single-layer α-In2Se3-structured Ga2SeTe2 with atomic planes Se/Ga/Te/Ga/Te from the bottom up, the polar form is the one with its fourfold metal below, uniform polarization reversal at fixed lattice by LDA (remark: not checked against measurements; rough, as the gap is nearly or fully closed; the gap closes away from the polar form, so it's sensitive to the k-mesh) → switching barrier, polar → reversed form 71.04 meV per 5-atom cell, switching barrier, reversed → polar form 5.33 meV per 5-atom cell